DFT results

r2SCAN meta-GGA gives an O atom (bonded to 2 Ga and 2 Zn; to 2 Ga and 1 Zn without the defect; 3.76 Å from the defect) at interstitial H (charge +1; as a hydroxyl; nearest metals In at 2.5 Å, Zn at 2.6 Å, Zn at 2.8 Å, Ga at 2.9 Å and Zn at 3.2 Å) in amorphous InGaZnO4 of low density (5.53 g/cm³) (remark: not checked against measurements; a learned potential made the glass; without the cell's charged background, about 0.2 eV higher per unit of positive charge; with the core hole its sign may differ) an initial-state contribution to the O 1s binding energy shift from the average over O atoms in the defect-free film of 0.21 eV and an initial-state contribution to the O 1s binding energy shift, referenced to the same atom with no defect present of 0.17 eV.